1. Hf2ZrSnSe4S4 (space group C2/m): r2SCAN (remark: doubtful: it includes the strain energy of another functional's geometry) ΔH_mix relative to Hf2ZrSnSe8 (C2/m) and Hf2ZrSnS8 (C2/m) 10.51 meV per atom
2. Hf2ZrSnSe6S2 (space group C2): HSE06 (remark: doubtful: it includes the strain energy of another functional's geometry) ΔH_mix relative to Hf2ZrSnSe8 (C2/m) and Hf2ZrSnS8 (C2/m) 3.185 meV per atom